Simulation summary

Task: estimate the PBEsol result for ordered Zr₀.₂₅Ti₀.₇₅C (space group Pm3̄m).
Answer: bulk modulus 252 GPa

Q: What does PBEsol give for MgCd2Te3 (space group I-4m2)?
A: The bulk modulus is 40 GPa.

Task: estimate the MACE-MPA-0 (machine-learned potential) result for NbZrC₂ (space group P4/nmm) ((2+2) SL).
Answer: bulk modulus 290 GPa

Task: estimate the LDA result for LiCu2Al (space group Fm-3m) (on the lattice of LiAg2Al).
Answer: bulk modulus 35 GPa